First-principles data

At the r2SCAN level, In2O3-SiO2-Al2O3 glass (molar ratio 50:41.3:8.7) (remark: a learned potential made the glass) shows a static dielectric constant of 11.7.
At the r2SCAN+rVV10 level, As50S32P9Sb9 glass (remark: a learned potential made the glass) shows a density of 3.935 g/cm³, a Young's modulus of 22.1 GPa, a mean coordination of 2.73, a mean bond length of 2.415 Å and a formation energy of 0.0133 eV/atom.
At the r2SCAN with HSE06's shift level, Y0.55Si0.38Al0.07O0.85N0.56 glass (remark: a learned potential made the glass) shows a calculated Tauc gap of 4.16 eV and a refractive index at 633 nm of 2.022.
At the r2SCAN with HSE06's shift level, Ge47Se34Ga19 glass (remark: a learned potential made the glass) shows a refractive index at 1550 nm of 3.768.
At the r2SCAN level, Si0.57B0.3Ca0.13O0.66N0.71 glass (remark: a learned potential made the glass) shows a static dielectric constant of 7.08.
At the r2SCAN+rVV10 level, Se49Sb39Te12 glass (remark: a learned potential made the glass) shows a density of 5.338 g/cm³, a Young's modulus of 18.3 GPa, a mean bond length of 2.688 Å and a formation energy of -0.150 eV/atom.
At the r2SCAN+rVV10 level, TiO2-ZrO2 glass (46 mol% ZrO2, balance TiO2) (remark: a learned potential made the glass) shows a density of 4.729 g/cm³, a Young's modulus of 132 GPa, a mean coordination of the cations of 6.18, a mean bond length of 2.044 Å and a formation energy of -3.47 eV/atom.
According to r2SCAN with HSE06's shift, Al0.44Hf0.24Si0.21Y0.11O1.39N0.23 glass (remark: a learned potential made the glass) has a calculated Tauc gap of 4.93 eV and a refractive index at 633 nm of 1.872.
According to r2SCAN with HSE06's shift, Al2O3-Y2O3-SiO2 glass (molar ratio 51.3:25.7:23) (remark: a learned potential made the glass) has a calculated Tauc gap of 5.95 eV and a refractive index at 633 nm of 1.733.
At the r2SCAN+rVV10 level, Si0.68Sr0.32O0.4N0.85 glass (remark: a learned potential made the glass) shows a density of 3.528 g/cm³, a Young's modulus of 119 GPa, a mean coordination of the cations of 4.87, a mean bond length of 2.141 Å and a formation energy of -1.82 eV/atom.
According to r2SCAN+rVV10, Sn0.39In0.36Ga0.25O1.695 glass (remark: a learned potential made the glass) has a density of 6.391 g/cm³, a Young's modulus of 118 GPa, a mean coordination of the cations of 5.50, a mean bond length of 2.063 Å and a formation energy of -1.82 eV/atom.
At the r2SCAN with HSE06's shift level, amorphous Sb34Ge29Se37 (remark: a learned potential made the glass; this method failed a lab check: Tauc gap, between like materials) shows a calculated Tauc gap of 0.418 eV.
At the r2SCAN+rVV10 level, amorphous Si50Hf19Zr18Ta13 oxide (remark: a learned potential made the glass) shows a density of 4.790 g/cm³, a Young's modulus of 85.4 GPa, a mean coordination of the cations of 4.94, a mean bond length of 1.892 Å and a formation energy of -3.21 eV/atom.
According to a learned potential, amorphous As48Te52 has a density of 5.357 g/cm³, a number density of 31.53 atoms/nm³ and a mean coordination of 2.622.
At the r2SCAN level, Sn0.52Ga0.28In0.2O1.76 glass (remark: a learned potential made the glass) shows a static dielectric constant of 14.5.
At the r2SCAN with HSE06's shift level, amorphous Zn59Ga41 oxide (remark: a learned potential made the glass) shows a refractive index at 633 nm of 1.946.
At the r2SCAN with HSE06's shift level, Zr0.64Hf0.16Al0.12Si0.08O1.58N0.24 glass (remark: a learned potential made the glass) shows a calculated Tauc gap of 4.06 eV and a refractive index at 633 nm of 2.160.
At the r2SCAN+rVV10 level, amorphous Ge32Se58Te10 (remark: a learned potential made the glass) shows a density of 4.337 g/cm³, a Young's modulus of 16.8 GPa, a mean coordination of 2.64, a mean bond length of 2.421 Å and a formation energy of -0.167 eV/atom.
According to r2SCAN+rVV10, Te67Ga15Sb10Se8 glass (remark: a learned potential made the glass) has a density of 5.543 g/cm³, a Young's modulus of 21.0 GPa, a mean coordination of 2.71, a mean bond length of 2.745 Å and a formation energy of -0.101 eV/atom.
According to r2SCAN, Te67Ge25Ga8 glass (remark: a learned potential made the glass) has a static dielectric constant of 24.8.
According to r2SCAN with HSE06's shift, Ge42S36As22 glass (remark: a learned potential made the glass) has a refractive index at 1550 nm of 3.592.
At the r2SCAN with HSE06's shift level, amorphous In82Mg18 oxide (remark: a learned potential made the glass) shows a refractive index at 633 nm of 2.092.
According to r2SCAN+rVV10, Nb2O5-TiO2-ZrO2 glass (molar ratio 34.2:36.2:29.5) (remark: a learned potential made the glass) has a density of 4.530 g/cm³, a Young's modulus of 93.3 GPa, a mean coordination of the cations of 5.86, a mean bond length of 2.005 Å and a formation energy of -3.11 eV/atom.
According to r2SCAN, non-crystalline Fe83P10B7 (remark: a learned potential made the glass) has a density of 7.232 g/cm³, a mean coordination of 12.2, a mean bond length of 2.538 Å and a formation energy of -0.0142 eV/atom.
At the r2SCAN+rVV10 level, ZrO2-SiO2-HfO2 glass (29 mol% SiO2 and 8 mol% HfO2, balance ZrO2) (remark: a learned potential made the glass) shows a density of 4.904 g/cm³, a Young's modulus of 122 GPa, a mean coordination of the cations of 5.76, a mean bond length of 2.025 Å and a formation energy of -3.44 eV/atom.
At the r2SCAN with HSE06's shift level, Al0.53Mg0.47O1.14N0.09 glass (remark: a learned potential made the glass) shows a calculated Tauc gap of 4.32 eV and a refractive index at 633 nm of 1.694.
According to r2SCAN with HSE06's shift, Te57As22Sb21 glass (remark: a learned potential made the glass) has a refractive index at 1550 nm of 4.979.
According to r2SCAN, Si0.39Y0.36Al0.25O1.23N0.31 glass (remark: a learned potential made the glass) has a static dielectric constant of 11.4.
At the r2SCAN with HSE06's shift level, Se72Ge17Sb11 glass (remark: a learned potential made the glass; this method failed a lab check: Tauc gap, between like materials) shows a calculated Tauc gap of 1.60 eV.
According to r2SCAN with HSE06's shift, Lu2O3-doped HfO2 glass (7.5 mol% Lu2O3) (remark: a learned potential made the glass) has a calculated Tauc gap of 5.52 eV and a refractive index at 633 nm of 2.064.
According to r2SCAN with HSE06's shift, Sb40Te31Ge20As9 glass (remark: a learned potential made the glass; this method failed a lab check: Tauc gap, between like materials) has a calculated Tauc gap of 0.274 eV.
According to r2SCAN, amorphous Ge39Se61 (remark: a learned potential made the glass) has a static dielectric constant of 12.9.